r2SCAN shifted to the HSE06 gap gives Gd(CN2)Cl (space group P21/m) an onset of direct absorption at 1 per μm of 4.95 eV, a calculated onset above band gap of 0.33 eV, an onset of direct absorption at 10 per μm of 5.10 eV, a direct absorption at 589 nm of 0.00 per μm and an efficiency of an ideal solar cell 0.5 μm thick by direct absorption of 0.0 %.
r2SCAN shifted to the HSE06 gap predicts that Mg2IrH7 (space group R-3m) has an onset of direct absorption at 1 per μm of 5.35 eV, a calculated onset above band gap of 0.26 eV, an onset of direct absorption at 10 per μm of 6.05 eV, a direct absorption at 589 nm of 0.00 per μm and an efficiency of an ideal solar cell 0.5 μm thick by direct absorption of 0.0 %.
r2SCAN+U shifted to the HSE06 gap gives rhombohedral CoRh2GeO6 (space group No. 146) an onset of direct absorption at 1 per μm of 3.16 eV, a calculated onset above band gap of 0.15 eV, an onset of direct absorption at 10 per μm of 3.30 eV, a direct absorption at 589 nm of 0.00 per μm and an efficiency of an ideal solar cell 0.5 μm thick by direct absorption of 3.0 %.
r2SCAN+rVV10 shifted to the HSE06 gap predicts that Sr2CdSnCl8 (space group P2/m) has an onset of direct absorption at 1 per μm of 4.37 eV, a calculated onset above band gap of 0.24 eV, an onset of direct absorption at 10 per μm of 4.57 eV, a direct absorption at 589 nm of 0.00 per μm and an efficiency of an ideal solar cell 0.5 μm thick by direct absorption of 0.0 %.
r2SCAN+U shifted to the HSE06 gap gives orthorhombic SrCdMn2F8 (space group No. 65) an onset of direct absorption at 1 per μm of 5.06 eV, a calculated onset above band gap of 0.95 eV, an onset of direct absorption at 10 per μm of 7.66 eV, a direct absorption at 589 nm of 0.00 per μm and an efficiency of an ideal solar cell 0.5 μm thick by direct absorption of 0.0 %.
r2SCAN shifted to the HSE06 gap gives rhombohedral Sr3In2(SeO3)6 (space group No. 167) an onset of direct absorption at 1 per μm of 5.39 eV, a calculated onset above band gap of 0.07 eV, an onset of direct absorption at 10 per μm of 6.13 eV, a direct absorption at 589 nm of 0.00 per μm and an efficiency of an ideal solar cell 0.5 μm thick by direct absorption of 0.0 %.
r2SCAN+rVV10 shifted to the HSE06 gap gives monoclinic C12H8N2O5 (space group No. 15) an onset of direct absorption at 1 per μm of 2.98 eV, a calculated onset above band gap of 0.04 eV, an onset of direct absorption at 10 per μm of 3.06 eV, a direct absorption at 589 nm of 0.00 per μm and an efficiency of an ideal solar cell 0.5 μm thick by direct absorption of 4.9 %.
r2SCAN+U shifted to the HSE06 gap gives tetragonal Ba2MnGe2O7 (space group No. 113) an onset of direct absorption at 1 per μm of 4.16 eV, a calculated onset above band gap of 0.59 eV, an onset of direct absorption at 10 per μm of 6.04 eV, a direct absorption at 589 nm of 0.00 per μm and an efficiency of an ideal solar cell 0.5 μm thick by direct absorption of 0.2 %.
r2SCAN+rVV10 shifted to the HSE06 gap gives monoclinic NpSbBr6 (space group No. 5) an onset of direct absorption at 1 per μm of 3.50 eV, a calculated onset above band gap of 0.32 eV, an onset of direct absorption at 10 per μm of 3.99 eV, a direct absorption at 589 nm of 0.00 per μm and an efficiency of an ideal solar cell 0.5 μm thick by direct absorption of 1.3 %.
r2SCAN shifted to the HSE06 gap gives rhombohedral Li3VO4·6H2O (space group No. 146) an onset of direct absorption at 1 per μm of 5.81 eV, a calculated onset above band gap of 0.04 eV, an onset of direct absorption at 10 per μm of 5.81 eV, a direct absorption at 589 nm of 0.00 per μm and an efficiency of an ideal solar cell 0.5 μm thick by direct absorption of 0.0 %.
r2SCAN shifted to the HSE06 gap gives tetragonal La2GeWO8 (space group No. 82) an onset of direct absorption at 1 per μm of 4.81 eV, a calculated onset above band gap of 0.17 eV, an onset of direct absorption at 10 per μm of 4.93 eV, a direct absorption at 589 nm of 0.00 per μm and an efficiency of an ideal solar cell 0.5 μm thick by direct absorption of 0.0 %.
r2SCAN shifted to the HSE06 gap + spin-orbit coupling gives trigonal Cs2RbI3 (space group No. 164) an onset of direct absorption at 1 per μm of 4.67 eV, a calculated onset above band gap of 0.03 eV, an onset of direct absorption at 10 per μm of 5.25 eV, a direct absorption at 589 nm of 0.00 per μm and an efficiency of an ideal solar cell 0.5 μm thick by direct absorption of 0.0 %.
r2SCAN+rVV10 shifted to the HSE06 gap gives C16H18ClN3O2 (space group P-1) an onset of direct absorption at 1 per μm of 3.14 eV, a calculated onset above band gap of 0.21 eV, an onset of direct absorption at 10 per μm of 3.92 eV, a direct absorption at 589 nm of 0.00 per μm and an efficiency of an ideal solar cell 0.5 μm thick by direct absorption of 2.7 %.
r2SCAN+rVV10 shifted to the HSE06 gap gives rhombohedral CsInBrCl (space group No. 160) an onset of direct absorption at 1 per μm of 3.68 eV, a calculated onset above band gap of 0.18 eV, an onset of direct absorption at 10 per μm of 4.35 eV, a direct absorption at 589 nm of 0.00 per μm and an efficiency of an ideal solar cell 0.5 μm thick by direct absorption of 0.6 %.
r2SCAN+rVV10 shifted to the HSE06 gap predicts that triclinic C8H12BClN4Se2Zn (space group No. 2) has an onset of direct absorption at 1 per μm of 4.39 eV, a calculated onset above band gap of 0.12 eV, an onset of direct absorption at 10 per μm of 4.43 eV, a direct absorption at 589 nm of 0.00 per μm and an efficiency of an ideal solar cell 0.5 μm thick by direct absorption of 0.0 %.
r2SCAN+rVV10 shifted to the HSE06 gap gives triclinic K2PS5 (space group No. 2) an onset of direct absorption at 1 per μm of 3.17 eV, a calculated onset above band gap of 0.10 eV, an onset of direct absorption at 10 per μm of 3.70 eV, a direct absorption at 589 nm of 0.00 per μm and an efficiency of an ideal solar cell 0.5 μm thick by direct absorption of 3.1 %.
r2SCAN shifted to the HSE06 gap gives Ba2As6O11 (space group P1) an onset of direct absorption at 1 per μm of 4.62 eV, a calculated onset above band gap of 0.12 eV, an onset of direct absorption at 10 per μm of 4.87 eV, a direct absorption at 589 nm of 0.00 per μm and an efficiency of an ideal solar cell 0.5 μm thick by direct absorption of 0.0 %.
r2SCAN+rVV10 shifted to the HSE06 gap gives rhombohedral Li2SrCaBr6 (space group No. 146) an onset of direct absorption at 1 per μm of 5.96 eV, a calculated onset above band gap of 0.08 eV, an onset of direct absorption at 10 per μm of 6.50 eV, a direct absorption at 589 nm of 0.00 per μm and an efficiency of an ideal solar cell 0.5 μm thick by direct absorption of 0.0 %.
r2SCAN shifted to the HSE06 gap predicts that rhombohedral K2TlAlF6 (space group No. 148) has an onset of direct absorption at 1 per μm of 6.36 eV, a calculated onset above band gap of 0.06 eV, an onset of direct absorption at 10 per μm of 6.54 eV, a direct absorption at 589 nm of 0.00 per μm and an efficiency of an ideal solar cell 0.5 μm thick by direct absorption of 0.0 %.
r2SCAN+rVV10 shifted to the HSE06 gap predicts that C16H15BrN2S2 (space group P-1) has an onset of direct absorption at 1 per μm of 3.63 eV, a calculated onset above band gap of 0.04 eV, an onset of direct absorption at 10 per μm of 3.66 eV, a direct absorption at 589 nm of 0.00 per μm and an efficiency of an ideal solar cell 0.5 μm thick by direct absorption of 0.8 %.
r2SCAN+rVV10 shifted to the HSE06 gap predicts that monoclinic K2HfBr2Cl4 (space group No. 12) has an onset of direct absorption at 1 per μm of 5.08 eV, a calculated onset above band gap of 0.03 eV, an onset of direct absorption at 10 per μm of 5.18 eV, a direct absorption at 589 nm of 0.00 per μm and an efficiency of an ideal solar cell 0.5 μm thick by direct absorption of 0.0 %.
r2SCAN+rVV10 shifted to the HSE06 gap gives monoclinic K6Ti2OS6 (space group No. 14) an onset of direct absorption at 1 per μm of 3.71 eV, a calculated onset above band gap of 0.06 eV, an onset of direct absorption at 10 per μm of 3.89 eV, a direct absorption at 589 nm of 0.00 per μm and an efficiency of an ideal solar cell 0.5 μm thick by direct absorption of 0.6 %.
r2SCAN+rVV10 shifted to the HSE06 gap predicts that rhombohedral KAg2ScCl6 (space group No. 146) has an onset of direct absorption at 1 per μm of 4.15 eV, a calculated onset above band gap of 0.04 eV, an onset of direct absorption at 10 per μm of 4.30 eV, a direct absorption at 589 nm of 0.00 per μm and an efficiency of an ideal solar cell 0.5 μm thick by direct absorption of 0.0 %.
r2SCAN+rVV10 shifted to the HSE06 gap gives monoclinic Tl2Ca3F8 (space group No. 12) an onset of direct absorption at 1 per μm of 5.98 eV, a calculated onset above band gap of 0.15 eV, an onset of direct absorption at 10 per μm of 6.01 eV, a direct absorption at 589 nm of 0.00 per μm and an efficiency of an ideal solar cell 0.5 μm thick by direct absorption of 0.0 %.